Simulation summary

When AlPdRhZn (space group P4mm) is calculated with PBEsol (remark: doubtful), the Drude ħω_p (c-axis component) is 4.529 eV.
When As2CuIn3S2 (space group P-4m2) (fixed CuIn3P2S2 cell) is calculated with HSE12s, the calculated bandgap energy is 0.99 eV.
We ran PBEsol on BaGa2Se2Te2 (space group Cccm) and found that its volume is 31.4 Å³/atom.
When ZrNi6Si4 (space group P-6m2) is calculated with r2SCAN+rVV10 (remark: doubtful: the average over energy may be far from the value at the Fermi level itself, and can even change the other way), the density of states within about 0.4 eV of the Fermi energy is 0.477 states/eV per atom.